crystal, space group, functional, remark, formation energy [eV per atom], expt.
In₅Ga₃Sb₈, "R3m, rhombohedral", DFT-LDA, doubtful: it includes the strain energy of another functional's geometry, -0.07, -
MgSnZn2O4, Pmm2, r2SCAN-L, doubtful: it includes the strain energy of another functional's geometry, -1.74, -
Mg₂Au₃Zn₃, "Amm2, orthorhombic", HSE06 hybrid DFT, doubtful: it includes the strain energy of another functional's geometry, -0.31, -
MgLu₂O₄, "Imma, orthorhombic", r2SCAN+D3(BJ)-ATM, -, -3.52, -
CrAuSe₄, "P2/m, monoclinic", GAM, -, -0.09, -
ZnHg₆Te₇, "R3m, rhombohedral", DFT (PBEsol), -, -0.17, -
W2N, Pnnm, DFT (PBEsol), -, -0.19, W2N (Fm-3m): formation enthalpy = -17 kcal/mol (298 K)
ScGe₂GaSe₅, "P3m1, trigonal", rVV10, -, -0.67, -
BaMnGa₂Ge, "P4/mmm, tetragonal", HSE06 hybrid DFT, -, 0.03, -
Mg₂Cu₃Zn₃, "Amm2, orthorhombic", r2SCAN meta-GGA, -, -0.06, -
CsAg₅Bi₂, "P3m1, trigonal", r2SCAN meta-GGA, -, 0.01, -
LaPdSi, "P6₃/mmc, hexagonal", LAK, -, -0.89, -
Ir₇Cd, "Fm-3m, cubic", DFT (PBEsol), -, 0.14, -
AgHg2GaTe4, I-42m, DFT-LDA, -, -0.15, -
ZrTiAs₂O, "C2/m, monoclinic", DFT (PBEsol), -, -1.46, -
lanthanum scandium oxide, "R-3, rhombohedral", rVV10, doubtful: it includes the strain energy of another functional's geometry, -3.64, -
SnSiC2, Cm, DFT (PBEsol), -, 0.60, -
LaPdSn₂Si, "I4mm, tetragonal", PET-MAD-S 1.6 (machine-learned potential), -, -0.65, -
Ru₅Ni, "P-6m2, hexagonal", r2SCAN+rVV10, -, 0.06, -
TaSn₃S₅TeSe₂, "Pm, monoclinic", HSE06 hybrid DFT, doubtful: it includes the strain energy of another functional's geometry, -0.49, -
CrNiF₆, "R-3, rhombohedral", rMS-RPBEl, doubtful: it includes the strain energy of another functional's geometry, -2.07, -
Ta₂Nb₄AsP₅, "Cm, monoclinic", DFT (PBEsol), -, -1.02, -
CaCu₂Zn₂, "I4/mmm, tetragonal", vdW-DF2, -, -0.29, -
Ba₂LuO₃Br, "P4/nmm, tetragonal", DFT (PBEsol), -, -3.00, -